a-HfO2 with an OH site density of 6.7 sites/nm², (cyclopentadienyl)trimethoxohafnium adsorbed on a full inhibitor layer of (dimethylamino)trimethylsilane (bound by SiMe3(NMe2) + H* → SiC3H9* + C2H7N; 2.5 per nm²), less one molecule per cell,, 1.19 nm² cell, gas at 10 Pa by transition-state theory on r²SCAN+rVV10 (remark: not checked against measurements; one patch of a glass that a learned potential made; with estimated vibrations) -> log10 of the equilibrium fractional coverage by the intact molecule, ignoring reactions (250 °C) -3.9
clean TiN (100) facet, reaction Mo(CO)6 → Mo(CO)5* + CO* at a full inhibitor layer of 2,2,6,6-tetramethyl-3,5-heptanedione (enol) (bound by Hthd → C11H19O2* + ½ H2; 1.7 per nm²), 1.78 nm² cell, gas at 10 Pa by transition-state theory on optB88-vdW//r²SCAN+rVV10 (remark: not checked against measurements; an unconfirmed saddle; with estimated vibrations) -> log10 of the reverse rate constant in s⁻¹ (250 °C) 10.3